Computed values

monoclinic ZrO₂ [P2₁/c], complex formed by a vacant Zr site and Cl at the O position, charge -1, on the O site with 3 Zr at 2.05 to 2.16 Å, atom: Cl with 1 O at 1.67 Å and 2 Zr at 2.94 to 3.25 Å, part of the defect | r²SCAN ΔSCF (remark: such values missed their lab check, which had only other elements) | Cl 2p binding energy minus that of chlorine substituting for oxygen in charge state +1: 0.76 eV | Cl 2p initial-state CLS vs. Cl_O (q = +1): 0.92 eV | final-state contribution to the Cl 2p core-level shift relative to Cl on the O site in charge state +1: -0.16 eV
zincblende ZnS, complex formed by a vacant S site and Cl at the S position, charge +1, atom: Cl with 4 Zn at 2.50 to 2.85 Å, part of the defect | HSE06 ΔSCF on r²SCAN geometries (remark: such values missed their lab check, which had only other elements) | Cl 2p binding energy minus that of chlorine substituting for sulfur in charge state +1: -0.27 eV
α-Al₂O₃, complex formed by Ga at the Al position and Cl at the O position, charge +1, atom: Cl with 3 Al at 2.13 to 2.25 Å, 1 Ga at 2.30 Å and 7 O at 2.68 to 2.75 Å, part of the defect | r²SCAN ΔSCF (remark: such values missed their lab check, which had only other elements) | Cl 2p binding energy minus that of chlorine substituting for oxygen in charge state +1: -0.10 eV | Cl 2p initial-state CLS vs. Cl_O (q = +1): -0.02 eV | final-state contribution to the Cl 2p core-level shift relative to Cl on the O site in charge state +1: -0.08 eV
cubic ZnSe, complex formed by N at the Se position and Cl at the Se position, charge 0, atom: Cl with 4 Zn at 2.52 to 3.16 Å, part of the defect | PBEsol ΔSCF on r²SCAN geometries (remark: such values missed their lab check, which had only other elements) | Cl 2p binding energy minus that of chlorine substituting for selenium in charge state +1: -0.40 eV